formula  symmetry  system  method  IE (semilocal DFT) [eV]  EA (semi-local DFT) [eV]
monoclinic Hg3(HF)2(OH)3F3  P2_1, monoclinic  (001) surface plane  r2SCAN+rVV10  8.42  6.35